Computed values

VNbO4 (space group I4_1md), no spin; DFT (PBE) (remark: doubtful: it includes the strain energy of another functional's geometry); energy relative to the ferromagnetic start: 436.5 meV per V atom